Computed values

YScIn2N4 (yttrium scandium indium nitride) (P2/m), -1.2% biaxial strain parallel to (001) by r²SCAN -> longest N bond length in the first coordination shell 2.371 Å, out-of-plane strain normal to (001) 0.607 %